DFT results

When the gas-phase dissociation Si(NMe2)(OMe)2 → Si(OMe)2 + NMe2 is calculated with B2GP-PLYP-D3(BJ)//ωB97X-D3(BJ) (remark: not checked against measurements), the bond dissociation energy at 0 K is 1.96 eV.
We ran PBE0-D3(BJ)//ωB97X-D3(BJ) on the gas-phase dissociation Hf(EtCp) → Hf + EtCp (remark: not checked against measurements; an atom's spin-orbit lowering may be too small) and found that its bond dissociation energy at 0 K is 4.22 eV.
When the gas-phase dissociation BMe2(NSi2H6) → BMe2 + NSi2H6 is calculated with ωB97M-V//ωB97X-D3(BJ) (remark: not checked against measurements), the bond dissociation energy at 0 K is 5.82 eV.
We ran CCSD(T)//ωB97X-D3(BJ) on the gas-phase dissociation ZnMe(GeH3) → ZnMe + GeH3 (remark: not checked against measurements) and found that its bond dissociation energy at 0 K is 2.98 eV.
When the reaction NbI(g) → Nb(g) + I(g) is calculated with CCSD(T)//ωB97X-D3(BJ) (remark: not checked against measurements; includes a large, rough spin-orbit shift), the bond dissociation energy at 0 K is 3.16 eV.
We ran CCSD(T)//ωB97X-D3(BJ) on the gas-phase dissociation CH2(SiMe3)2 → (CH3)3SiCH2Si(CH2)(CH3)2 + H (parent molecule: bis(trimethylsilyl)methane) (remark: not checked against measurements) and found that its bond dissociation energy at 0 K is 4.30 eV.
We ran PBE0-D3(BJ)//ωB97X-D3(BJ) on the vapor-phase elimination of atomic F from SiFClI to give SiClI (remark: not checked against measurements) and found that its bond dissociation energy at 0 K is 4.67 eV.
When the gas-phase dissociation BCl2(NCO) → BCl2 + NCO is calculated with r2SCAN-D4//ωB97X-D3(BJ) (remark: not checked against measurements), the bond dissociation energy at 0 K is 5.45 eV.